Within HSE06 hybrid DFT, tetragonal AgLi$_2$NaI$_4$ in I$\bar{4}$2m (-3% uniaxial strain parallel to [110]) is found to have a calculated smallest direct gap of 4.159 eV. tetragonal Ge$_3$Si$_2$ in I4$_1$/amd was studied in HSE06 hybrid DFT, where its lowest optical phonon at the zone centre (negative if imaginary) equals 70.96 cm⁻¹. tetragonal Li$_2$ClI in I$\bar{4}$2d ((001)-plane biaxial strain: -3%) was studied in PET-OMat-S+D3(BJ) (machine-learned potential), where its volume equals 24.1 Å³ per atom. Within mBEEF, AuAsO4 in I-4 is found to have a volume of 14.0 Å³ per atom. cubic AlRhTiMg in F$\bar{4}$3m was studied in DFT-LDA, where its bulk modulus equals 150 GPa. orthorhombic Al$_7$Ag in Cmmm was studied in HSE06 hybrid DFT, where its density of states within about 0.2 eV of the Fermi level equals 0.290 states/eV per atom. hexagonal titanium(II) sulfide in P$\bar{6}$m2 was studied in revTPSS, where its density of states within about 0.2 eV of the Fermi level equals 0.168 states/eV per atom and its mean Fermi velocity equals 2.293 10⁵ m/s. Within DD-PBE0, tetragonal scandium tantalate in I$\bar{4}$m2 is found to have a calculated smallest direct gap of 5.139 eV.